* OH-terminated α-cristobalite SiO2(101) with 4.9 single Si-OH groups per nm², band of the O-H stretch of OH bonded to Si (one mode per cell) at the reacting site before the step O-SiMe3* + ZrCp(NMe2)3 → O-Zr(C5H5)(NMe2)2* + SiMe3(NMe2) (earlier: SiMe3(NMe2) binds at O-H and loses NMe2 as HNMe2), 1.6 nm² per periodic cell: r2SCAN+rVV10 average length of the stretching bonds 0.963 Å, Cartesian harmonic force constant k coupling the two atoms along their bond 48.9 eV/Å²
* Si(001)-2×1 surface without adsorbates, band of the Si-H stretch of SiH bonded to B, C and two Si (one mode per cell) at the reacting site after the step BH3(g) → BH2* + H* (at the two atoms of one dimer (bare Si and bare C)), 2.4 nm² per periodic cell: rev-vdW-DF2 (remark: the product may have lower forms) average length of the stretching bonds 1.518 Å
* bare Ru(0001) surface, band of the C-H stretch of CH bonded to two C and N (2 modes per cell) at the reacting site after the step SiH3(NiPr2) → SiH3* + NiPr2*, 1.0 nm² per periodic cell: r2SCAN+rVV10 (remark: the product may have lower forms) average length of the stretching bonds 1.117 Å, Cartesian harmonic force constant k coupling the two atoms along their bond 21.7 eV/Å²
* (0001)-oriented β-Si3N4 with 6.0 NH2 and 6.0 NH surface species per nm², band of the C-H stretch of CH2 bonded to C and N (the higher in wavenumber of 2 such; one mode per cell) at the reacting site before the step N-Hf(NH2)(NEtMe)2* + NH3 → N-Hf(NH2)2(NEtMe)* + HNEtMe (earlier: Hf(NEtMe)4 binds at N-H and loses NEtMe as HNEtMe, then NH3 replaces the grafted group's NEtMe with NH2, releasing HNEtMe), 1.5 nm² per periodic cell: r2SCAN+rVV10 average length of the stretching bonds 1.097 Å, Cartesian harmonic force constant k coupling the two atoms along their bond 28.3 eV/Å²
* amorphous InGaZnO4 with 6.9 OH per nm², band of the O-H stretch of OH bonded to Ga (one mode per cell) at the reacting site after the step O-Si(SiCl3)Cl2* + H2O → O-Si(SiCl3)Cl(OH)* + HCl (earlier: Si2Cl6 binds at O-H and loses Cl as HCl; SiCl3 = trichlorosilyl), 1.2 nm² cell: rev-vdW-DF2 (remark: one small patch, and a learned potential made the glass; the product may have lower forms) average length of the stretching bonds 0.975 Å